| formula | case | functional | remark | result |
|---|---|---|---|---|
| a-InGaZnO4 cooled at a rate of 3 × 10¹² K/s | Ga atom (bonded to 4 O; to 5 O without the defect; 3.67 Å from the defect) at interstitial H (charge -1; as a hydroxyl; nearest metals Ga at 2.4 Å, In at 2.5 Å, Zn at 2.6 Å, In at 2.6 Å and Ga at 3.5 Å) | LAK on r2SCAN geometries | such values missed their lab check; a learned potential made the glass; metals trap two of the electrons, and in HSE06 such forms are almost never as stable as charge +1; includes a lasting rearrangement of the glass | ⁷¹Ga quadrupole coupling constant (C_Q) 21.9 MHz |
| Ga2O3 (amorphous) | Ga atom (bonded to 5 O at 1.82 to 2.19 Å), defect-free, quenched sample 3 | HSE06 on r2SCAN geometries | such values missed their lab check; a learned potential made the glass; the sign means little, as η is near 1 | ⁷¹Ga quadrupole coupling constant (C_Q) 22.1 MHz |
| amorphous phase of In-Ga-Zn-O with 1:2:1 cation stoichiometry | Ga atom (bonded to 4 O; 3.99 Å from the defect) at an O vacancy holding one H (charge -1; as H on metal; the missing O was bonded to 2 In and 1 Ga; nearest metals Ga at 1.6 Å, In at 1.9 Å, In at 2.3 Å, In at 3.2 Å and Zn at 3.3 Å) | r²SCAN | such values missed their lab check; a learned potential made the glass; metals trap two of the electrons, and in HSE06 such forms are almost never as stable as charge +1; the sign means little, as η is near 1 | ⁷¹Ga quadrupole coupling constant (C_Q) -15.3 MHz; asymmetry parameter of the nuclear quadrupole interaction 0.97 |
| amorphous phase of In-Ga-Zn-O with 2:1:1 cation stoichiometry | Ga atom (bonded to 4 O; 3.85 Å from the defect) at interstitial H (charge +1; as a hydroxyl; nearest metals Ga at 2.5 Å, In at 2.7 Å, In at 3.0 Å, In at 3.3 Å and Zn at 3.5 Å) | r²SCAN | such values missed their lab check; a learned potential made the glass | ⁷¹Ga quadrupole coupling constant (C_Q) 20.2 MHz; asymmetry parameter of the nuclear quadrupole interaction 0.25 |
| a-InGaO (In:Ga = 1:1) | Ga atom (bonded to 4 O at 1.84 to 1.93 Å), defect-free, quenched sample 1 | LAK on r2SCAN geometries | such values missed their lab check; a learned potential made the glass | ⁷¹Ga quadrupole coupling constant (C_Q) -19.9 MHz |
| amorphous phase of In-Ga-Zn-O with 2:2:1 cation stoichiometry | Ga atom (bonded to 4 O at 1.81 to 1.89 Å) (the lower in coupling of 2 such), defect-free, quenched sample 6 | LAK on r2SCAN geometries | such values missed their lab check; a learned potential made the glass | ⁷¹Ga quadrupole coupling constant (C_Q) 16.0 MHz |
| amorphous In-Ga-Zn oxide (In:Ga:Zn = 1:3:2) | Ga atom (bonded to 4 O at 1.81 to 1.94 Å), defect-free, quenched sample 4 | LAK on r2SCAN geometries | such values missed their lab check; a learned potential made the glass | ⁷¹Ga quadrupole coupling constant (C_Q) 26.9 MHz |
| a-GaZnO (Ga:Zn = 1:1) | Ga atom (bonded to 4 O; to 5 O without the defect; 3.51 Å from the defect) at an O vacancy holding one H (charge +1; as H on metal; the missing O was bonded to 1 Ga and 3 Zn; nearest metals Zn at 1.7 Å, Zn at 1.8 Å, Zn at 2.6 Å, Ga at 3.2 Å and Ga at 3.2 Å) | HSE06 on r2SCAN geometries | such values missed their lab check; a learned potential made the glass; includes a lasting rearrangement of the glass | ⁷¹Ga quadrupole coupling constant (C_Q) -22.7 MHz |